We ran r2SCAN on CaScAu4 (space group #123) and found that its plasma frequency is 4.73 eV, its r.m.s. Fermi speed is 6.18 ×10⁵ m/s, its ρλ is 14.4 ×10⁻¹⁶ Ω m², its ωp,min is 4.49 eV, its ħω_p (max) is 5.17 eV and its ρ × λ (best axis) is 12.2 ×10⁻¹⁶ Ω m².

We ran r2SCAN on Ce3NiPt2InSn2 (space group #38) and found that its plasma frequency is 1.57 eV, its r.m.s. Fermi speed is 1.64 ×10⁵ m/s, its ρλ is 41.8 ×10⁻¹⁶ Ω m², its ωp,min is 0.99 eV, its ħω_p (max) is 2.23 eV and its ρ × λ (best axis) is 23.3 ×10⁻¹⁶ Ω m².

When ZrCu3Zn9 (space group #12) is calculated with r2SCAN, the plasma frequency is 4.98 eV, the r.m.s. Fermi speed is 6.69 ×10⁵ m/s, the ρλ is 14.1 ×10⁻¹⁶ Ω m², the ωp,min is 4.52 eV, the ħω_p (max) is 5.67 eV and the ρ × λ (best axis) is 11.8 ×10⁻¹⁶ Ω m².

We ran r2SCAN on La2Cu3AgGa4 (space group #115) and found that its plasma frequency is 4.88 eV, its r.m.s. Fermi speed is 5.26 ×10⁵ m/s, its ρλ is 11.9 ×10⁻¹⁶ Ω m², its ωp,min is 4.22 eV, its ħω_p (max) is 5.17 eV and its ρ × λ (best axis) is 10.5 ×10⁻¹⁶ Ω m².

We ran r2SCAN on ScIrGa (space group #62) and found that its plasma frequency is 3.84 eV, its r.m.s. Fermi speed is 4.34 ×10⁵ m/s, its ρλ is 15.6 ×10⁻¹⁶ Ω m², its ωp,min is 2.40 eV, its ħω_p (max) is 4.87 eV and its ρ × λ (best axis) is 10.3 ×10⁻¹⁶ Ω m².

When Y2FeRh4B4 (space group #69) is calculated with r2SCAN, the plasma frequency is 2.88 eV, the r.m.s. Fermi speed is 4.83 ×10⁵ m/s, the ρλ is 29.4 ×10⁻¹⁶ Ω m², the ωp,min is 2.83 eV, the ħω_p (max) is 2.96 eV and the ρ × λ (best axis) is 28.9 ×10⁻¹⁶ Ω m².

We ran r2SCAN on HfNbNi6 (space group #187) and found that its plasma frequency is 2.93 eV, its r.m.s. Fermi speed is 2.85 ×10⁵ m/s, its ρλ is 19.0 ×10⁻¹⁶ Ω m², its ωp,min is 2.61 eV, its ħω_p (max) is 3.47 eV and its ρ × λ (best axis) is 11.3 ×10⁻¹⁶ Ω m².

When Ti5Nb2 (space group #15) is calculated with r2SCAN, the plasma frequency is 2.72 eV, the r.m.s. Fermi speed is 2.29 ×10⁵ m/s, the ρλ is 16.8 ×10⁻¹⁶ Ω m², the ωp,min is 2.61 eV, the ħω_p (max) is 2.80 eV and the ρ × λ (best axis) is 15.7 ×10⁻¹⁶ Ω m².

When Sc6ZnBi2 (space group #189) is calculated with r2SCAN, the plasma frequency is 1.55 eV, the r.m.s. Fermi speed is 2.16 ×10⁵ m/s, the ρλ is 47.3 ×10⁻¹⁶ Ω m², the ωp,min is 1.31 eV, the ħω_p (max) is 1.95 eV and the ρ × λ (best axis) is 29.3 ×10⁻¹⁶ Ω m².

We ran r²SCAN+rVV10 on Nb2TeSe3 (space group #156) and found that its plasma frequency is 1.39 eV, its r.m.s. Fermi speed is 2.18 ×10⁵ m/s, its ρλ is 63.6 ×10⁻¹⁶ Ω m², its ωp,min is 0.96 eV, its ħω_p (max) is 1.57 eV and its ρ × λ (best axis) is 51.9 ×10⁻¹⁶ Ω m².

We ran r2SCAN on Pd3Bi (space group #59) and found that its plasma frequency is 4.71 eV, its r.m.s. Fermi speed is 5.49 ×10⁵ m/s, its ρλ is 13.5 ×10⁻¹⁶ Ω m², its ωp,min is 3.71 eV, its ħω_p (max) is 5.44 eV and its ρ × λ (best axis) is 10.1 ×10⁻¹⁶ Ω m².

We ran r2SCAN on Ca2Ir4AlSi3 (space group #115) and found that its plasma frequency is 4.10 eV, its r.m.s. Fermi speed is 5.49 ×10⁵ m/s, its ρλ is 16.5 ×10⁻¹⁶ Ω m², its ωp,min is 3.24 eV, its ħω_p (max) is 4.47 eV and its ρ × λ (best axis) is 13.8 ×10⁻¹⁶ Ω m².

We ran r2SCAN on ScZnGe (space group P63/mmc) and found that its plasma frequency is 2.49 eV, its r.m.s. Fermi speed is 4.95 ×10⁵ m/s, its ρλ is 40.1 ×10⁻¹⁶ Ω m², its ωp,min is 1.90 eV, its ħω_p (max) is 2.74 eV and its ρ × λ (best axis) is 33.3 ×10⁻¹⁶ Ω m².

When Sc2Mn4Ni3C3 (space group #15) is calculated with r2SCAN, the plasma frequency is 1.44 eV, the r.m.s. Fermi speed is 1.49 ×10⁵ m/s, the ρλ is 41.3 ×10⁻¹⁶ Ω m², the ωp,min is 1.17 eV, the ħω_p (max) is 1.56 eV and the ρ × λ (best axis) is 35.4 ×10⁻¹⁶ Ω m².

We ran r2SCAN on Ca2Zn7Ga (space group #115) and found that its plasma frequency is 6.33 eV, its r.m.s. Fermi speed is 8.32 ×10⁵ m/s, its ρλ is 10.6 ×10⁻¹⁶ Ω m², its ωp,min is 5.44 eV, its ħω_p (max) is 6.72 eV and its ρ × λ (best axis) is 9.15 ×10⁻¹⁶ Ω m².

We ran r2SCAN on SrYIn6 (space group P4/mmm) and found that its plasma frequency is 5.84 eV, its r.m.s. Fermi speed is 8.44 ×10⁵ m/s, its ρλ is 13.0 ×10⁻¹⁶ Ω m², its ωp,min is 5.74 eV, its ħω_p (max) is 6.04 eV and its ρ × λ (best axis) is 12.4 ×10⁻¹⁶ Ω m².

We ran r2SCAN on NiPd4Se8 (space group R-3m) and found that its plasma frequency is 1.79 eV, its r.m.s. Fermi speed is 3.35 ×10⁵ m/s, its ρλ is 58.8 ×10⁻¹⁶ Ω m², its ωp,min is 1.63 eV, its ħω_p (max) is 1.86 eV and its ρ × λ (best axis) is 56.0 ×10⁻¹⁶ Ω m².

When ScNi7 (space group #187) is calculated with r2SCAN, the plasma frequency is 3.70 eV, the r.m.s. Fermi speed is 2.13 ×10⁵ m/s, the ρλ is 9.81 ×10⁻¹⁶ Ω m², the ωp,min is 3.29 eV, the ħω_p (max) is 4.41 eV and the ρ × λ (best axis) is 6.35 ×10⁻¹⁶ Ω m².

We ran r2SCAN on Y2Pd9Cu (space group #123) and found that its plasma frequency is 3.33 eV, its r.m.s. Fermi speed is 2.65 ×10⁵ m/s, its ρλ is 15.3 ×10⁻¹⁶ Ω m², its ωp,min is 2.91 eV, its ħω_p (max) is 3.51 eV and its ρ × λ (best axis) is 14.8 ×10⁻¹⁶ Ω m².

We ran r2SCAN on Ca5Rh2Ag (space group #140) and found that its plasma frequency is 2.33 eV, its r.m.s. Fermi speed is 3.39 ×10⁵ m/s, its ρλ is 32.9 ×10⁻¹⁶ Ω m², its ωp,min is 2.32 eV, its ħω_p (max) is 2.35 eV and its ρ × λ (best axis) is 31.1 ×10⁻¹⁶ Ω m².

We ran r2SCAN on Pd2TaGa (space group #123) and found that its plasma frequency is 6.09 eV, its r.m.s. Fermi speed is 6.26 ×10⁵ m/s, its ρλ is 8.81 ×10⁻¹⁶ Ω m², its ωp,min is 5.62 eV, its ħω_p (max) is 6.31 eV and its ρ × λ (best axis) is 7.95 ×10⁻¹⁶ Ω m².

When Sr3Au3Zn2 (space group #63) is calculated with r2SCAN, the plasma frequency is 3.23 eV, the r.m.s. Fermi speed is 4.17 ×10⁵ m/s, the ρλ is 21.9 ×10⁻¹⁶ Ω m², the ωp,min is 2.49 eV, the ħω_p (max) is 3.75 eV and the ρ × λ (best axis) is 16.9 ×10⁻¹⁶ Ω m².

We ran r2SCAN on NbV6W2 (space group #2) and found that its plasma frequency is 3.78 eV, its r.m.s. Fermi speed is 2.74 ×10⁵ m/s, its ρλ is 10.8 ×10⁻¹⁶ Ω m², its ωp,min is 3.06 eV, its ħω_p (max) is 4.22 eV and its ρ × λ (best axis) is 8.40 ×10⁻¹⁶ Ω m².

We ran r2SCAN on Pd7AgSb2 (space group #139) and found that its plasma frequency is 4.98 eV, its r.m.s. Fermi speed is 7.04 ×10⁵ m/s, its ρλ is 15.0 ×10⁻¹⁶ Ω m², its ωp,min is 4.58 eV, its ħω_p (max) is 5.69 eV and its ρ × λ (best axis) is 12.1 ×10⁻¹⁶ Ω m².